WMo2CrC4 (space group Imm2), Imm2 order with 44% unlike pairs | SCAN+rVV10 (remark: doubtful: it includes the strain energy of another functional's geometry) | E_f -0.03 eV atom⁻¹
ScGe2GaTe5 (space group P3m1) | optPBE-vdW | E_f -0.42 eV atom⁻¹
In2N4ScY (space group Pmm2) | RPA@r²SCAN | E_f -0.80 eV atom⁻¹
Ga3InPSb3 (space group P3m1) | DFT-PBEsol | E_f -0.08 eV atom⁻¹